Computed values

## In6As3SbP2 (space group P31m), -1% uniaxial strain along [0001]
GFN1-xTB (tight binding) results
volume: 28.2 Å³ per atom

## KAu₃S₂ (space group C2/m)
PET-MAD-S 1.6+D3(BJ) (machine-learned potential) results
remark: doubtful: it relaxed to a cell whose proportions differ from the given one's by over 8%
shear modulus (Hill average): 8.52 GPa
Young's modulus (Hill average): 23.58 GPa

## Zr₂VCN₂ (space group P3̄m1)
PET-OMat-S (machine-learned potential) results
bulk modulus: 225 GPa

## Mo3WS5Se3 (space group P3m1), +1.6% biaxial strain in the (0001) plane
GFN1-xTB (tight binding) results
remark: doubtful: it relaxed to a cell whose proportions differ from the given one's by over 8%
energy relative to the unstrained cell: 5.176 meV/atom
mean in-plane stress, positive in tension: 2.797 GPa

## TiV (space group P6̄m2)
LDA results
computed band gap: 0.00 eV

## TiWN (space group P3m1)
PBEsol results
density of states within about 0.2 eV of the Fermi level: 0.403 states/eV per atom
mean Fermi velocity: 5.440 10⁵ m/s
shear modulus (Hill average): 142.0 GPa
Young's modulus (Hill average): 363.1 GPa
elastic constant C11: 485.6 GPa
elastic constant C12: 129.1 GPa

## Co3NiCu2 (space group Cm), -2% uniaxial strain along [010]
MACE-MPA-0 (machine-learned potential) results
energy relative to the unstrained cell: 3.691 meV/atom
uniaxial stress, positive in tension: -5.410 GPa

## ordered In₀.₂Ga₀.₈As (space group Imm2)
HSE06 results
computed band gap: 0.75 eV
experimental value: In0.2Ga0.8As (alloy, F-43m): band gap = 1.13 eV (film, 300 K, direct; epitaxial single crystal on (100) GaAs, n = 1e17-1e18 cm-3, electroreflectance)